Calculated properties

r2SCAN meta-GGA predicts that a Zn atom (with a share of the trapped electrons; neighbours O at 1.95, 2.04 and 2.04 Å; nearest metal Ga at 2.55 Å; 1.67 Å from the defect) at an O vacancy (charge 0; the missing O was bonded to 1 Ga and 2 Zn; nearest metals Ga at 1.5 Å, Zn at 1.7 Å, Zn at 2.8 Å, In at 3.1 Å and Ga at 3.6 Å) in amorphous InGaZnO4 of low density (4.75 g/cm³) (remark: not checked against measurements; a learned potential made the glass; with the core hole its sign may differ) has an initial-state Zn 1s core-level shift (CLS) from the mean Zn binding energy in the defect-free film of 0.56 eV and an initial-state Zn 1s core-level binding energy shift relative to the same atom in the defect-free structure of 0.71 eV.